Cu₂GeTeS₂ (space group Imm2, No. 44) by the study of doping limits (r²SCAN, against HSE06's band edges) → n-type pinning energy below the CBM 0.258 eV, VBM-referenced Fermi energy at the hole-doping limit -0.49 eV
CuHgInTe3 (space group Cm) by the study of doping limits (r²SCAN, against HSE06's band edges) → n-type pinning energy below the CBM -0.05 eV, VBM-referenced Fermi energy at the hole-doping limit -0.01 eV
TaCsN₂ (space group I4̄2d, No. 122) by the study of doping limits (r²SCAN, against HSE06's band edges) → n-type pinning energy below the CBM 0.15 eV
ScHgCsTe₃ (space group Cmcm, No. 63) by the study of doping limits (r²SCAN+rVV10, against HSE06's band edges) → n-type pinning energy below the CBM 0.65 eV, VBM-referenced Fermi energy at the hole-doping limit -0.34 eV
CuMgInTe3 (space group Cm) by the study of doping limits (r²SCAN+rVV10, against HSE06's band edges) → n-type pinning energy below the CBM 0.512 eV, VBM-referenced Fermi energy at the hole-doping limit 0.24 eV
CaIn2O4 (space group Fd-3m) by the study of doping limits (r²SCAN, against HSE06's band edges) → n-type pinning energy below the CBM -0.39 eV, VBM-referenced Fermi energy at the hole-doping limit 1.97 eV
zincblende MgSe (space group F4̄3m, No. 216) by the study of doping limits (r²SCAN, against HSE06's band edges) → n-type pinning energy below the CBM -0.75 eV, VBM-referenced Fermi energy at the hole-doping limit 0.38 eV, larger of the doping-limit offsets E_C − E_lim(n) and E_lim(p) − E_V 0.38 eV
In₂ZnGeN₄ (space group I4̄2m, No. 121) by the study of doping limits (r²SCAN, against HSE06's band edges) → n-type pinning energy below the CBM -1.32 eV, VBM-referenced Fermi energy at the hole-doping limit 1.41 eV
ZrAg₂Te₃ (space group C2/m, No. 12) by the study of doping limits (r²SCAN, against HSE06's band edges) → n-type pinning energy below the CBM 0.32 eV, VBM-referenced Fermi energy at the hole-doping limit 0.16 eV
CuTl₂LiSe₄ (space group I4̄, No. 82) by the study of doping limits (r²SCAN, against HSE06's band edges) → n-type pinning energy below the CBM -0.41 eV, VBM-referenced Fermi energy at the hole-doping limit 0.20 eV, lesser of the p-type doping limit above E_V and the n-type doping limit below E_C -0.41 eV
chalcopyrite GaLiTe₂ by the study of doping limits (r²SCAN, against HSE06's band edges) → n-type pinning energy below the CBM 0.85 eV, VBM-referenced Fermi energy at the hole-doping limit 0.19 eV, lesser of the p-type doping limit above E_V and the n-type doping limit below E_C 0.19 eV
GaGeSe (space group R3̄m, No. 166) by the study of doping limits (r²SCAN+rVV10, against HSE06's band edges) → n-type pinning energy below the CBM -0.24 eV, VBM-referenced Fermi energy at the hole-doping limit -0.79 eV, lesser of the p-type doping limit above E_V and the n-type doping limit below E_C -0.79 eV